Simulation summary

DFT (r2SCAN) run on Co3Si2 in P-6m2, neutral Co vacancy (next to 5 Co and 6 Si), 30-atom cell (remark: doubtful: the cells may differ in a second way, such as a distortion that only some of them made, so their differences needn't come from the stated change) finished: density of states within about 0.4 eV of the Fermi level = 0.616 states/eV per atom, spin polarisation near the Fermi level = -29.25 %, net spin moment of the cell = 15.9 μB, largest spin moment on one atom = 1.927 μB
r2SCAN+rVV10 run on Co₂FeS₄ in I4₁/amd, #141, v_S⁰ defect, 28-atom supercell finished: density of states within about 0.4 eV of the Fermi level = 0.506 states/eV per atom, spin polarisation near the Fermi level = -38.05 %, net spin moment of the cell = 14.76 μB, largest spin moment on one atom = 3.288 μB
DFT-PBEsol run on Ti₅Se₄ in I4/m, #87, Ni_Ti defect (12-fold site), 1-in-15 replacement finished: density of states within about 0.4 eV of the Fermi level = 0.733 states/eV per atom
rev-vdW-DF2 run on TiNbAlC in P-3m1 finished: density of states within about 0.4 eV of the Fermi level = 0.346 states/eV per atom